crystal	space group	system	method	remark	result
rhombohedral Al1 Ga1 In2 S6	R3	neutral aluminum-on-indium antisite defect (site 2 of 2), 30-atom cell	PBE0@PBE	doubtful	calculated widest gap near the Fermi level 2.698 eV; calculated gap between filled and empty levels 2.698 eV
monoclinic Al2 Ni1 Zn1 Zr2	C2/m	(010) surface plane, 5.7 Å film	PBEsol	-	density of states within about 0.2 eV of the Fermi level 0.829 states/eV per atom